We ran HISS on a substitutional chlorine impurity (Cl_O) in amorphous InGaZnO4 prepared by melt quenching at 3 K/ps (O site originally coordinated by Ga (1.84 Å) and two In (2.06 and 2.12 Å)) (remark: a learned potential made the glass; not checked against measurements; one site in one model; the ion has left its site, so it's more like an interstitial near a neutral vacancy; includes a lasting rearrangement of the glass) and found that its charge-state transition level (-1/+1) under the CBM is -0.41 eV.